DFT results

We ran DFT-PBEsol on Ba3Al2Bi4 [C2/m, No. 12] and found that its mean atomic volume is 34.9 Å^3/atom.